* NaGaAs in C2/m, at 3 GPa: HSE12 (remark: without LO-TO splitting) highest-frequency Γ mode without LO–TO splitting 285 cm⁻¹
* RhPt in Pm-3m, no. 221: HSE (remark: without LO-TO splitting) highest-frequency Γ mode without LO–TO splitting 175 cm⁻¹